Calculated properties

a-InGaZnO4 cooled at a rate of 3 × 10¹² K/s, In atom (bonded to 6 O; 3.63 Å from the defect) at an O vacancy holding two H (charge +2; as one H on metal and a hydroxyl; the missing O was bonded to 2 In and 1 Ga; nearest metals Ga at 1.9 Å, In at 2.0 Å, In at 2.3 Å, Ga at 3.3 Å and Zn at 3.6 Å)
functional: r2SCAN meta-GGA
remark: not checked against measurements; a learned potential made the glass; without the cell's charged background, about 0.2 eV higher per unit of positive charge; with the core hole its sign may differ
In 1s binding energy shift in the initial-state approximation, relative to the In mean in the pristine film: -0.07 eV
initial-state contribution to the In 1s binding energy shift, referenced to the same atom with no defect present: 0.06 eV